Computed values

Cr1 La1 Si2 in Cmcm was studied in HSE06 (remark: not the ground state), where its net magnetic moment equals 0.8 μB per atom.
Ag1 K2 O4 Sb1 in I-4 ((001)-plane biaxial strain: -1%) was studied in r²SCAN (remark: without LO-TO splitting), where its highest zone-center phonon frequency equals 702 cm⁻¹.
Ge1 Si4 Sn1 in I-4m2 (+3.6% shear, axes [110] and [001]) was studied in PBEsol, where its lowest optical phonon at the zone centre (negative if imaginary) equals 75.15 cm⁻¹.
Within PBEsol, BaSr5SSe3Te2 in Cm is found to have a mean electronic relative permittivity of 5.671 and a long-wavelength refractive index (mean over directions) of 2.381.
Ag1 Bi2 La1 in P4/nmm was studied in HSE06, where its lowest optical phonon at the zone centre (negative if imaginary) equals 42.09 cm⁻¹.
Mo7 Ti1 in P4/mmm ((001)-plane biaxial strain: -1%) was studied in PBEsol, where its volume equals 15 Å³ per atom.
Within r²SCAN, Ca1 Hf1 N2 in I-42d is found to have a hole mass (harmonic mean over directions) of 1.346 m_e.
Within PBEsol+SOC, WAl in P4/nmm (on the lattice of WSi) is found to have a density of states within about 0.2 eV of the Fermi level of 0.473 states/eV per atom and a mean Fermi velocity of 4.331 10⁵ m/s.